Crystal; Symmetry; Method; Result
La2 S6 Sc1 V1; P2₁/c; r²SCAN; "effective hole mass along a direction tilted 9° from the normal to the b–c plane 1.4 m_0; hole effective mass along the b axis 2.7 m_0; effective hole mass along a direction tilted 9° from the c axis 2.9 m_0"
Cd1 Cl5 Na1 Rb2; Cmc2₁; r2SCAN+rVV10; hole effective mass along the a axis 2.7 m_0
H2 Mg3 Mo2 O10; P2₁/c; r²SCAN; "hole effective mass along the b axis 4.7 m_0; effective hole mass along a direction tilted 10° from the normal to the b–c plane 5.8 m_0; effective hole mass along a direction tilted 10° from the c axis 21 m_0"
In1 K2 Na1 Sb2; Cmce; r2SCAN+rVV10; "hole effective mass along the c axis 0.47 m_0; hole effective mass along the a axis 0.62 m_0; hole effective mass along the b axis 48 m_0"